Computed values

MgZnO2 in space group Pmc2₁ doped to 2.6×10²¹ cm⁻³ with Nb on the Zn sublattice (12.5% of sites), ordered alloy, periodic array of neutral dopants, at the undoped r2SCAN lattice, site symmetry m, no spin-orbit coupling
functional: LAK on r2SCAN geometries
remark: not checked against measurements; the host is distorted throughout the cell; another form is close in energy, and other methods may prefer it; one dopant per cell can't show mixed charge states
ratio of free-carrier concentration in the host bands to dopant concentration: 0.00

GaN:Pb (P63mc, [Pb] = 1.2×10²¹ cm⁻³, 2.78% of Ga sites), periodic array of neutral dopants, at the undoped r2SCAN lattice, no spin-orbit coupling
functional: TASK on r2SCAN geometries
remark: not checked against measurements; one dopant per cell can't show mixed charge states
ratio of free-carrier concentration in the host bands to dopant concentration: 0.00

2H-stacked MoSe2 (P63/mmc) in which germanium substitutes for 2.08% of the selenium atoms (impurity density 6.7×10²⁰ cm⁻³), bulk layered crystal, periodic array of neutral dopants, at the undoped r2SCAN+rVV10 lattice, no spin-orbit coupling
functional: r2SCAN on r2SCAN+rVV10 geometries
remark: not checked against measurements; one dopant per cell can't show mixed charge states
ratio of free-carrier concentration in the host bands to dopant concentration: 0.00

rutile GeO2 (P42/mnm) doped with Hf on 2.08% of the Ge sites (7.5×10²⁰ cm⁻³), periodic array of neutral dopants, at the undoped r2SCAN lattice, no spin-orbit coupling
functional: DFT (r2SCAN)
remark: not checked against measurements
ratio of free-carrier concentration in the host bands to dopant concentration: 0.00

bulk GaAs (F-43m) in which 1.56% of the gallium sites are occupied by lead (impurity density 3.4×10²⁰ cm⁻³), periodic array of neutral dopants, at the undoped r2SCAN lattice, no spin-orbit coupling
functional: TASK on r2SCAN geometries
remark: not checked against measurements; one dopant per cell can't show mixed charge states
ratio of free-carrier concentration in the host bands to dopant concentration: 0.00

P6₃mc phase of ZnO with 1.39% of its zinc atoms replaced by cadmium (5.9×10²⁰ cm⁻³), periodic array of neutral dopants, at the undoped r2SCAN lattice, no spin-orbit coupling
functional: DFT (r2SCAN)
remark: not checked against measurements
ratio of free-carrier concentration in the host bands to dopant concentration: 0.00

2H polytype of MoTe2 (P63/mmc) with oxygen replacing 6.25% of the tellurium (1.6×10²¹ dopant atoms per cm³), bulk layered crystal, periodic array of neutral dopants, at the undoped r2SCAN+rVV10 lattice, no spin-orbit coupling
functional: r2SCAN on r2SCAN+rVV10 geometries
remark: not checked against measurements
ratio of free-carrier concentration in the host bands to dopant concentration: 0.00